Simulation summary

Q: What does r²SCAN give for Cs$_{2}$HKO$_{8}$Se$_{2}$ (space group C2/m, monoclinic)?
A: The formation energy is -1.38 eV per atom.

Q: What does PET-OMAD-S (machine-learned potential) give for Ga$_{2}$N$_{5}$Sc$_{2}$Y (space group R3m, rhombohedral)?
A: The formation energy is -1.22 eV per atom.

Task: estimate the LDA result for GeIr$_{3}$Ni$_{2}$Si$_{4}$ (space group Amm2, orthorhombic) (remark: doubtful: it includes the strain energy of another functional's geometry).
Answer: formation energy -0.34 eV per atom

Q: What does r²SCAN give for Al$_{4}$CdCoO$_{8}$ (space group F-43m, cubic)?
A: The formation energy is -2.69 eV per atom.